ScCoSi (Pnma), (101) surface, ending in ScSi over Sc by DFT-r2SCAN → mean in-plane tensile surface stress 0.9 N/m
CaCu2S2 (P-3m1), (10-11) surface, ending in Cu over S by DFT-r2SCAN → mean in-plane tensile surface stress 0.4 N/m
CaAu2 (Imma), (011) surface, ending in Au over CaAu by DFT-r2SCAN → mean in-plane tensile surface stress 0.4 N/m
L10 FeNi, (101)-oriented surface, FeNi termination above FeNi by DFT-r2SCAN → mean in-plane tensile surface stress 2.1 N/m